Calculated properties

| Formula | Space group | System | Method | Remark | Surface formation energy with respect to the bulk and H$_{2}$ molecules [J m⁻²] |
|---|---|---|---|---|---|
| diamond-cubic germanium(110) surface | Fd-3m, No. 227 | slab thickness 8.0 Å, H-passivated | RPBE | - | 0.357 |
| SiGe(001) surface | C2/c, No. 15 | slab thickness 9.6 Å, H-passivated | PBEsol | - | 0.274 |
| 3C-SiC | F-43m | (110) surface, 6.1 Å film, hydrogen-capped | PBE+D3(BJ) | doubtful: it includes the strain energy of another functional's geometry | 0.227 |